DFT results

We ran HSE on Pt₂SnO₆ (C2/m, #12) and found that its theoretical band gap is 2.29 eV.

We ran DD-r²SCANH on BeSO4 (I-4) and found that its theoretical band gap is 12.05 eV.

Experimentally, PtGe2 (Pnnm) has a band gap of 0 eV (metallic, no gap). When platinum digermanide (Fm3̄m, #225) is calculated with r²SCAN, the theoretical band gap is 0.00 eV.

We ran DD-r²SCANH with spin-orbit coupling on Fe7Ga5Al19 (Pm) and found that its theoretical band gap is 0.43 eV.

We ran r²SCAN on Co₂₅Ni₄ (I4̄3m, #217) and found that its theoretical band gap is 0.00 eV.

When CaMg₂Bi₂ (P3̄m1, #164) is calculated with r²SCAN+rVV10, the theoretical band gap is 1.05 eV.

We ran G0W0 with spin-orbit coupling on InNbBr6 (P312) and found that its theoretical band gap is 0.72 eV.

We ran DD-r²SCANH with spin-orbit coupling on ordered In₀.₇₅Ga₀.₂₅S (R3m, #160) and found that its theoretical band gap is 2.21 eV.

When LiTlS (P4/nmm, #129) is calculated with HSE, the theoretical band gap is 1.59 eV.

When Pb₂TiGeO₆ (P4mm, #99) is calculated with HSE, the theoretical band gap is 1.23 eV.

We ran HSE on MgAl₂SiP₄ (I4̄2m, #121) and found that its theoretical band gap is 2.17 eV.

When CrZr₆I₁₂ (R3̄, #148) is calculated with HSE, the theoretical band gap is 1.64 eV.